Calculated properties

isoferroplatinum (Pt3Fe) / PBE+rVV10L (remark: not the ground state) / largest local magnetic moment (spin contribution) 3.152 μ_B [lab value: ordered moment 3.3 μB (for Fe)]
ordered Al0.75In0.25P (P-43m), neutral In-on-P antisite defect (In_P), 32-atom simulation cell / GGA-PBEsol (remark: doubtful: the moment doesn't fit the electron count, so bands are partly filled on this k-mesh) / total spin moment per cell 1.26 μ_B / largest local magnetic moment (spin contribution) 0.116 μ_B
Cd2Zn2S3Se (P3m1), neutral Se vacancy defect (Vac_Se) (next to 4 Cd), pure-element reservoirs, 48-atom supercell / r2SCAN+D4 / energy of formation 2.13 eV
(100)-oriented In2GaAs3 surface (I-4m2), 4.2 Å thick film / GGA-PBE / computed bandgap energy 1.15 eV